Calculated properties

tetragonal InNaO in P4/mmm
functional: GGA-PBE
V/N: 18 Å³/atom

monoclinic Sc₃AlO₆ in Cm
functional: GGA-PBEsol
V/N: 11 Å³/atom